According to r2SCAN meta-GGA, the O 1s core level of Zn2TiO4 [P4322] (reference: IrO2, in space group 136) has a binding energy E_B (E_VBM = 0) of 528.33 eV, a binding energy shift ΔE_B of -1.67 eV, an initial-state BE shift of -2.95 eV and a BE shift due to core-hole screening of 1.28 eV.